- Al<sub>2</sub>LuYO<sub>6</sub> (space group P-3m1): DFT (r2SCAN) electron effective mass 0.40 m_e
- ordered In<sub>0.5</sub>Al<sub>0.5</sub>N (space group P3m1): GLLB-SC electron effective mass 0.19 m_e
- ordered AlP<sub>0.75</sub>As<sub>0.25</sub> (space group Cm), -1.2% uniaxial strain along [010]: GLLB-SC electron effective mass 0.33 m_e
- ordered Hf<sub>0.25</sub>Zr<sub>0.75</sub>O<sub>2</sub> (space group P-4m2): DFT (PBEsol) electron effective mass 0.85 m_e
- monoclinic In₂GaAlO₆ (space group Cm, #8): PBE+D3 electron effective mass 0.20 m_e
- BiKNa<sub>2</sub>F<sub>6</sub> (space group Fm-3m): DFT (PBEsol) electron effective mass 1.45 m_e
- Li<sub>8</sub>GeO<sub>6</sub> (space group R-3): DFT (PBE) electron effective mass 0.66 m_e
- BiY<sub>3</sub>O<sub>4</sub>Se<sub>2</sub> (space group Amm2), +0.5% biaxial strain in the (010) plane: r2SCAN+rVV10 electron effective mass 0.92 m_e
- WMoO6 (space group P21/m), -2.4% uniaxial strain along [010], other dimensions held: rev-vdW-DF2 electron effective mass 0.55 m_e
- BaCaTi2O6 (space group P4/mmm), -1% uniaxial strain along [001]: DFT (PBEsol) electron effective mass 0.55 m_e
- ordered CdBr<sub>1.5</sub>I<sub>0.5</sub> (space group P-6m2): TPSS electron effective mass 0.17 m_e
- MoZrS<sub>4</sub> (space group P-6m2): GFN1-xTB (tight binding) (remark: doubtful: it relaxed to a cell whose proportions differ from the given one's by over 8%) electron effective mass 6.55 m_e
- HgPbSe<sub>2</sub> (space group Cm): DFT (LDA) electron effective mass 1.02 m_e
- In<sub>3</sub>P<sub>2</sub>As (space group Imm2): DFT (PBEsol) (remark: doubtful: the gap is so narrow that the bands may be inverted) electron effective mass 0.02 m_e
- Al<sub>2</sub>NP (space group P-6m2): r2SCAN+D4 electron effective mass 0.16 m_e
- tetragonal AlGaIn₂P₄ (space group #115), +0.5% biaxial strain in the (001) plane: DFT (r2SCAN) electron effective mass 0.15 m_e
- GaB<sub>3</sub>N<sub>2</sub>P<sub>2</sub> (space group P-6m2): vdW-DF-cx electron effective mass 0.36 m_e
- ordered Ga<sub>0.4</sub>Al<sub>0.6</sub>Sb (space group Cm), -1.5% biaxial strain in the (001) plane: GLLB-SC electron effective mass 0.17 m_e
- CuAg<sub>3</sub>S<sub>2</sub> (space group Ibam): PBE+D3(BJ) electron effective mass 0.24 m_e
- tetragonal PbTiO3 (space group P4mm): mBJ (remark: doubtful: the k-points may have missed a band edge, or a crossing of bands) electron effective mass 1.05 m_e
- Cd<sub>5</sub>HgTe<sub>6</sub> (space group Cm): SCAN electron effective mass 0.05 m_e
- cadmium diiodide (CdI<sub>2</sub>), sheet, +1% biaxial strain in its plane: DFT (r2SCAN) electron effective mass 0.49 m_e
- TiCa<sub>2</sub>GeN<sub>4</sub> (space group I-4), -3% biaxial strain in the (001) plane: DFT (PBEsol) electron effective mass 0.96 m_e
- ordered Ge<sub>0.5</sub>Si<sub>2.5</sub>N<sub>4</sub> (space group Pm), -1.5% uniaxial strain along [010]: DFT (PBE) (remark: doubtful) electron effective mass 0.77 m_e